Simulation summary

## Si-doped cubic BN (F-43m) with 6.25% of the N sites substituted (5.3×10²¹ cm⁻³), periodic array of neutral dopants, at the undoped r2SCAN lattice, site symmetry -43m, no spin-orbit coupling
HSE06 on r2SCAN geometries results
remark: not checked against measurements; another form is close in energy, and other methods may prefer it; its carriers are neither clearly free nor bound; the valence band edge is ill-defined
computed centroid of the minority-spin Si p-derived in-gap level, measured from the valence band maximum: 1.95 eV
computed minority-spin Si p gap-level bottom above the VBM: 1.75 eV
computed top of the minority-spin Si p impurity band in the band gap, measured from the valence band maximum: 2.21 eV
occupancy of the minority-spin in-gap Si p level: 83 %
Si-projected weight of the minority-spin Si p level within the bandgap: 28 %